Computed values

| formula | space group | case | theory | result |
|---|---|---|---|---|
| Li<sub>3</sub>Ti<sub>4</sub>Pt<sub>4</sub>In<sub>3</sub>Sn | R3m, #160 | - | HSE | theoretical electronic band gap 1.34 eV |
| GaAlO<sub>3</sub> | R-3, #148 | temperature: 300 | r²SCAN | lattice thermal conductivity along the c axis at room temperature (BTE, r2SCAN) 17.56 W/(m K) |
| Nd<sub>7</sub>Mo<sub>7</sub>O<sub>30</sub> | R-3, #148 | - | r²SCAN+U | formation enthalpy -2.79 eV/atom |
| BaLaAlO4 | P212121 | - | r²SCAN | V/N 14.9 A^3/atom |
| Cs<sub>3</sub>KSe<sub>4</sub> | Immm, #71 | - | r²SCAN+rVV10 | formation enthalpy -1.09 eV/atom |
| NaTaO<sub>2</sub> | P-6m2, #187 | - | r²SCAN | shear modulus of elasticity 110 GPa; tensile modulus 271 GPa |
| ScHfIrPtSb<sub>2</sub> | Pmm2, #25 | gap: HSE06, wavelength: 248, period: 100, width: 30, height: 150 | r²SCAN+rVV10 with the gap of HSE06, with independent particles | refractive index n of the film at 248 nm 2.91; k<sub>film</sub>(248 nm) 2.03 |
| chalcopyrite BeSnP<sub>2</sub> | - | - | r²SCAN | shear modulus of elasticity 55 GPa; tensile modulus 134 GPa |
| Ca<sub>3</sub>LaTa<sub>4</sub>C<sub>2</sub>N<sub>6</sub> | R-3m, #166 | - | r²SCAN | bandwidth of hyperbolic dispersion 0.00 eV; C*<sub>ab</sub> 12; L* 69; a* (CIE 1976 L*a*b*) -3; yellowness (b*) 12; plasma energy (minimum over polarisation directions) 3.53 eV |
| Si<sub>4</sub>P<sub>4</sub>SeS | Cm, #8 | - | r²SCAN | incompressibility 49 GPa |
| selenious anhydride | P2<sub>1</sub>2<sub>1</sub>2<sub>1</sub>, #19 | - | HSE | theoretical min. direct gap 4.82 eV; theoretical energy gap including spin-orbit interaction 4.74 eV |
| NaCa3Gd4Ti3Ta4NbO28 | P1 | - | r²SCAN | mass per unit volume 6.71 g cm⁻³; energy relative to competing phases 43 meV atom⁻¹; crystal binding energy relative to isolated atoms 6.89 eV/atom |
| HfTiTaNbCN<sub>3</sub> | Pmmm, #47 | - | r²SCAN | theoretical electronic band gap 0.00 eV |
| NaGdFe<sub>2</sub>Ti<sub>4</sub>O<sub>12</sub> | P4<sub>2</sub>mc, #105 | - | r²SCAN+U | mass per unit volume 5.25 g cm⁻³; energy relative to competing phases 10 meV atom⁻¹ |
| Cs<sub>4</sub>AgCdSnSb (010) | Cm, #8 | - | r²SCAN+rVV10 | ionization potential 1.56 eV |
| Ni5Te4 | Pmm2 | - | r²SCAN | magnetic moment 0.00 μB per atom |